DFT results

Calculations on K3 O8 Ta1 (I-42m, #121) (-0.75% equibiaxial strain in (001)) with PBEsol (remark: doubtful: two programs disagree under PBEsol) yield a m_h* (harmonic average over directions) of 3.555 m₀.
With r²SCAN, we obtain for B1 In1 N4 Sc2 (P3m1, #156) a m_h* (harmonic average over directions) of 0.629 m₀.
Calculations on Li8 O6 Sn1 (R-3, #148) (-1% equibiaxial strain in (10-10)) with PBEsol (remark: doubtful) yield a m_h* (harmonic average over directions) of 2.034 m₀.
With PBE, we obtain for C5 Si1 (P3m1, #156) (+1.5% equibiaxial strain in (0001)) a m_h* (harmonic average over directions) of 0.521 m₀.
Calculations on scheelite HfGeO4 (+1.5% equibiaxial strain in (001)) with PBEsol (remark: doubtful) yield a m_h* (harmonic average over directions) of 0.879 m₀ and a strain-induced change in total energy of 6.603 meV/atom.
With AM05, we obtain for NiAs-type BaO (P63/mmc) (-2.4% uniaxial strain along [1-100]) (remark: doubtful) a m_h* (harmonic average over directions) of 0.890 m₀.
With PBEsol, we obtain for ordered Hf0.75Zr0.25S2 (Pmm2, #25) a m_h* (harmonic average over directions) of 0.348 m₀.
Calculations on P4 Sr3 (Fdd2, #43) with PBEsol (remark: doubtful) yield a m_h* (harmonic average over directions) of 1.058 m₀.
Calculations on Hf1 O6 Pb2 Ti1 (Imm2, #44) with PBE yield a m_h* (harmonic average over directions) of 0.553 m₀.
Calculations on β-cristobalite SiO2 (Fd-3m, #227) with MS2 (remark: doubtful) yield a m_h* (harmonic average over directions) of 1.574 m₀.
Calculations on Cd2 Cl6 Li1 Rb1 (P4/mmm, #123) (at 3 GPa) with PW91 (remark: doubtful) yield a m_h* (harmonic average over directions) of 0.703 m₀.
Calculations on Hg1 Pb5 S6 (P-6m2, #187) with GLLB-SC yield a m_h* (harmonic average over directions) of 0.307 m₀.